gas-phase protolysis Ru(CH2CHCH2)2(cod) + HI → Ru(CH2CHCH2)(cod)I + CH3CHCH2, cod: 1,5-cyclooctadiene | r2SCAN-D4//ωB97X-D3(BJ) (remark: the same calculation in ωB97M-V missed its lab check on activation energies) | enthalpy of the singlet transition state for step 2 of 2 relative to the separated reactants at 298 K: 28.1 kJ mol⁻¹
Ba-doped polar orthorhombic Hf₀.₅Zr₀.₅O₂ (Pca2₁) with Ba on 3.12% of cation sites and charge-compensating vacancies on 1.56% of O sites, biaxially strained (-3%) (111) film, single Zr₁₆Hf₁₅BaO₆₃ SQS, coherent polarization reversal through the tetragonal structure | r2SCAN+rVV10 (remark: not checked against measurements; the tetragonal structure is distorted; the reversed state isn't stable) | barrier to reach the tetragonal phase: 24.2 meV per formula unit
α-cristobalite SiO₂(101) with a single-silanol density of 4.9 nm⁻², reaction O-InEt2* + H2O → O-InEt(OH)* + C2H6 (co-reactant's ligand exchange; following O-H* + InEt3 → O-InEt2* + C2H6; the grafted In is bonded to one O and one OH of the surface), simulation box cross-sectional area: 1.63 nm2 | RPBE//r2SCAN+rVV10 (remark: not checked against measurements; includes a rearrangement of the surface) | E(pre-reaction complex) − E(surface) − E(gas-phase reactant): -0.47 eV
Ni segregated to the coincidence interface between Ru(0001) and N-terminated TaN(0001) in the WC structure, solute replacing Ru, d = 1.0 Å from the interface plane, solute density 1/1.01 nm⁻², coincidence cell 16:13, twist 13.9°, ε(TaN) = 2.2%, 2.2% | r²SCAN (remark: not checked against measurements; an idealized interface, with no sites tried inside the TaN) | energy change on moving the solute from a substitutional site in bulk Ru to the segregation site: -0.30 eV
amorphous In-Zn oxide (In:Zn = 1:1), Zn atom (bonded to 4 O; 3.48 Å from the defect) at an O vacancy holding one H (charge -1; as H on metal; the missing O was bonded to 1 In and 2 Zn; nearest metals Zn at 1.7 Å, In at 1.9 Å, Zn at 2.0 Å, Zn at 3.1 Å and Zn at 3.4 Å) | LAK on r2SCAN geometries (remark: such values missed their lab check; a learned potential made the glass; it may ionize in a larger cell; metals trap two of the electrons, and in HSE06 such forms are almost never as stable as charge +1) | ⁶⁷Zn C_Q: 35.2 MHz
rutile MgF₂, interstitial W atom (Wᵢ), best-case growth conditions for incorporation, μ_W = 0 eV with the elemental standard state as zero | r2SCAN with HSE06 band edges (remark: a lower state may be missing; an unsure finite-size correction; not checked against measurements) | formation energy at the VBM for charge state +6: -10.69 eV | formation energy at the VBM for charge state +5: -10.84 eV | formation energy at the VBM for charge state +4: -9.53 eV | formation energy at the VBM for charge state +3: -7.22 eV | formation energy at the VBM for charge state +2: -1.40 eV | formation energy ΔEf with the Fermi level at the center of the bandgap: 6.98 eV
gaseous Si5H12, name: neopentasilane | binary-encounter-Bethe (BEB) theory on G0W0 levels//ωB97X-D3(BJ) (remark: not checked against measurements) | total electron-impact ionization cross section at 12 eV: 1.13 Å² | total electron-impact ionization cross section at 15 eV: 4.71 Å² | total electron-impact ionization cross section at 20 eV: 10.9 Å² | total electron-impact ionization cross section at 30 eV: 18.6 Å² | total electron-impact ionization cross section at 50 eV: 22.8 Å² | total electron-impact ionization cross section at 70 eV: 22.5 Å²
interstitial O near the interface of SiO₂ on the polar faces of Al₀.₂₅Ga₀.₇₅N, 0.3 Å into the amorphous SiO2 from interface 2, the N face, (000-1), of Al0.25Ga0.75N against SiO2, bonded to 1 Ga + 1 O + 1 Si at charge +2, bonded to 1 Ga + 1 Si at charge -2 | HSE (remark: one site in one model; the defect moves or rebonds away from this site; not converged with the cell's size; an unsure charge correction; its depth differs with its charge; this method missed its lab check) | defect transition level (0/-2) above EV of Al₀.₂₅Ga₀.₇₅N: 2.09 eV | (0/-2) charge transition level below the CBM of Al₀.₂₅Ga₀.₇₅N: 1.63 eV | (0/-2) charge transition level above the a-SiO₂ VBM: 2.94 eV | EC − Et (0/-2, a-SiO₂): 4.53 eV
amorphous In-Ga-Zn-O (In:Ga:Zn = 1:1:4), O atom (neighbours Ga at 1.85 Å (which has 4 O), Zn at 1.94 Å (4 O), In at 2.05 Å (2 O); 3.57 Å from the defect) at an O vacancy holding one H (charge 0; as H on metal; the missing O was bonded to 1 In and 2 Zn; nearest metals Zn at 1.8 Å, Zn at 1.9 Å, In at 2.5 Å, Zn at 2.8 Å and In at 3.0 Å) | r²SCAN (remark: a learned potential made the glass; this form is never the stable one in HSE06) | site-projected s spin magnetisation (PAW sphere): 0.005 electrons | p-orbital spin population in the atom's PAW sphere: 0.098 electrons
zinc-blende InP (F-43m), P on In's site next to interstitial H, charge +1, C3v symmetry, local vibrational mode: the 2nd highest of 9 found about its light atoms, a bend or wag of H across its bond to P, 2-fold degenerate | r²SCAN (remark: further local modes may be missing) | change in harmonic wavenumber upon deuteration at the defect's H site: -211.0 1/cm | harmonic H/D frequency ratio with the defect's H replaced by D: 1.395
alpha-Al2O3 (R-3c), interstitial Ru, charge 0, spin 1, about S6 symmetry, nucleus: Al with 6 O at 1.84 to 2.13 Å and 1 Ru at 2.20 Å, 2.2 Å from the atom with the most spin, mean of 2 alike | PBEsol on HSE06 geometries (remark: the ground state is unsure) | ²⁷Al quadrupolar coupling constant: -10.5 MHz | local spin population from Voronoi analysis: -0.005 electrons
amorphous In-Ga-Zn-O (In:Ga:Zn = 4:2:3), In atom (bonded to 6 O; 2.85 Å from the defect) at interstitial H (charge +1; as a hydroxyl; nearest metals In at 2.6 Å, In at 2.7 Å, In at 2.8 Å, In at 2.9 Å and Ga at 3.1 Å) | LAK on r2SCAN geometries (remark: such values missed their lab check, which had only other elements; a learned potential made the glass) | C_Q (e²qQ/h) of ¹¹⁵In: 138 MHz
hydroxylated (0001) slab of hexagonal La₂O₃ (OH coverage: 10.0 nm⁻²), C atom (in C7H12HfNO; bonded to H, 2 C and Hf; one of 5 alike) of the adsorbed product of the step O-Hf(C5H5)(NMe2)2* + H2O → O-Hf(C5H5)(NMe2)(OH)* + HNMe2 (earlier: HfCp(NMe2)3 binds at O-H and loses NMe2 as HNMe2), coverage 0.83 × 10¹⁴ cm⁻² | HSE06 ΔSCF on r2SCAN+rVV10 geometries (remark: not checked against measurements; one of several forms of this termination; the surface is metastable, as it has a lower form; the product may have lower forms; a little less sure, as it converged slowly) | C 1s binding energy shift relative to C bonded to H, 2 C and Hf in gas-phase HfCp(NMe2)3: -1.56 eV
(001)-oriented monoclinic P21/c ZrO₂ between two O-ended RuO₂(100) electrodes, short-circuited, 8 cation planes thick, clamped to the polar phase's lattice, twofold axis a along the polar phase's long axis, rutile RuO2 strained to fit the film, abrupt single-domain model | r2SCAN+rVV10 (remark: not checked against measurements; an electrode reconstructed; an energy is sensitive to spin; an electrode reconstructed in the reference capacitor; the film didn't stay polar in the reference capacitor) | energy relative to the same capacitor with a film that started polar: 32 meV per formula unit
a single Ni adatom on Au(111) under 3% of biaxial compression | GGA-PBEsol (remark: not checked against measurements; the adatom is metastable, as it's lower once it enters or rearranges the surface) | hopping barrier along the easiest diffusion direction: 0.100 eV
reaction Al(CH3)3* → Al(CH3)2* + CH3* on Al-terminated θ-CuAl2(001) precovered with 1.1 iPr-amd per nm², 1.83 nm² cell, iPr-amd: N,N'-diisopropylacetamidinate | rev-vdW-DF2 (remark: this method missed its lab check on clean surfaces' barriers; the clean surface's cell may differ in width) | TS energy shift, covered minus clean surface, gas-referenced: 0.15 eV
(101̄0) facet of LaCl₃, reaction La* + 3 Cl* + 2 HCOOH(g) → La vacancy + LaCl(HCOO)2(g) + 2 HCl(g) at a top La atom (originally bonded to 8 Cl), periodic surface cell, 1.96 nm² in area | rev-vdW-DF2//r2SCAN+rVV10 (remark: r2SCAN+rVV10 missed its lab check on which materials etch) | overall reaction energy, normalized per atom removed: 4.14 eV
reaction CH₃OH* → CH₂OH* + H* on Ru(101̄5) precovered with 1.2 DMPD per nm², 1.69 nm² cell, dmpd: 2,4-dimethylpentadienyl | harmonic transition-state theory on r2SCAN+rVV10//rev-vdW-DF2 (remark: the same calculation in rev-vdW-DF2 missed its lab check on clean surfaces' barriers; any barrier to entering the layer is left out) | log10 of the reactive sticking coefficient at 300 °C, neglecting site blocking by the layer: 0.0
wurtzite AlN (P63mc), S on N's site next to a vacancy of Al, charge 0, spin 1, about Cs symmetry, nucleus: Al with 4 N at 1.87 to 1.89 Å, 1.88 Å from the atom with the most spin, mean of 2 alike | PBEsol on HSE06 geometries (remark: the isotropic part lacks core polarization) | isotropic hyperfine parameter a for ²⁷Al: -11.8 MHz | ²⁷Al dipolar hyperfine coupling b (A∥ = a_iso + 2b): 0.51 MHz
180° domain wall on (010) in ferroelectric orthorhombic Pca2_1 Hf₀.₅Zr₀.₅O₂ with Ce substituted for Hf at the wall, tetragonal pattern preserved, polar layers aligned, layered cation ordering alternating along c, charge state 0, defect at (0, 0, 0) in the nonpolar parent cell, one defect per 53 Å² of wall area | r2SCAN on r2SCAN+rVV10 geometries (remark: not checked against measurements; the wall slides freely from some places) | defect binding energy at the domain wall, where positive values favour binding: 0.226 eV
amorphous In-Ga-Zn-O (In:Ga:Zn = 1:1:2), O vacancy with one H 3.1 Å away (charge 0; as H on metal; the missing O was bonded to 2 Ga and 1 Zn; the metals nearest to the vacant site are In at 1.9 Å, Zn at 2.2 Å, Ga at 2.7 Å, In at 3.0 Å and Ga at 3.1 Å) | LAK on r2SCAN geometries (remark: not checked against measurements; a learned potential made the glass; it may ionize in a larger cell; this form is never the stable one in HSE06) | standard deviation of the full EPR spectrum due to In, Ga and H hyperfine splittings: 427.5 mT | standard deviation σ of the entire In, Ga and H hyperfine pattern in ESR after removing the nucleus with the largest contribution: 8.0 mT | participation ratio P of the spin distribution (~160-atom cell, whole cell = 1): 0.040
NH₃* dissociation to NH₂* and H* on the Mo(321) surface at a Cp precoverage of 2.4 nm⁻², slab area 1.67 × 10⁻¹⁴ cm² per cell | RPBE//rev-vdW-DF2 (remark: the layer rearranges into a lower form than its reference; the layer has a lower arrangement that the search missed) | activation energy of the reverse reaction from the separately adsorbed products: 2.15 eV
monoclinic Ga₂O₃, Ca-for-Ga substitution (Ca_Ga), 4i Wyckoff site, 6 O neighbours, mean distance 2.00 Å | HSE | displacement of Ca from the lattice site in charge state +1: 0.08 angstrom
RhSi (Pnma), Feᵢ diffusion, b is the shortest and c the longest lattice vector | RPBE on r2SCAN geometries (remark: not checked against measurements) | migration barrier Em (∥ [010]): 1.40 eV | Em in the (100) plane: 1.75 eV | migration energy for three-dimensional diffusion: 1.96 eV | highest saddle-point energy along the Fe diffusion path relative to bulk Fe: 3.40 eV